{"compound": "an extra F atom in amorphous TiN", "system": "in one cell, at the most stable site, with nearby atoms Ti 2.07, Ti 2.14, Ti 2.57 Å away", "method": "r2SCAN", "remark": "a most stable site has a host atom moved to another place, and a lower one may have been missed; a learned potential made the glass", "Bader effective charge of F [e]": -0.83, "estimated partial volume per F atom [Å3]": 6.4, "maximum atomic displacement in the host (occurring for N) [angstrom]": 2.24}